Calculated properties

ZnSe (zinc selenide) / r2SCAN / isochoric specific heat at 298 K 0.328 J/(g K)